DFT results

| compound | space group | case | functional | remark | density of states within about 0.4 eV of the Fermi level [states/eV per atom] |
|---|---|---|---|---|---|
| AlB2-type hafnium diboride | - | - | PBEsol | - | 0.098 |
| Ag-In-Sn compound Ag3In4Sn | P3m1 | Pb_In (next to 3 Ag and 9 In), site fraction 1/16 | r2SCAN+rVV10+SOC | doubtful | 0.363 |